CsCl-type ZrCu, biaxial ε$_{∥}$ = -1.5%, (001) plane | EAM (force field) | energy relative to the unstrained cell 1.986 meV/atom | mean in-plane stress, positive in tension -1.256 GPa
Hf$_{2}$Zr$_{3}$Al (space group R32, no. 155) | PBEsol | density of states within about 0.2 eV of the Fermi level 0.896 states/eV per atom
NbV (space group Cmmm, no. 65) | PBE | volume 15.9 Å³ per atom
HfTi$_{3}$N$_{4}$ (space group C2/m, no. 12), biaxial ε$_{∥}$ = +1.2%, (100) plane | PBE | density of states within about 0.4 eV of the Fermi level 0.416 states/eV per atom | energy relative to the unstrained cell 4.684 meV/atom | mean in-plane stress, positive in tension 6.043 GPa